Calculated properties

Calculations on gaseous SH⁺ (triplet, cation of: sulfanyl radical) with ωB97X-D3(BJ) yield a S-H internuclear distance of 1.365 Å.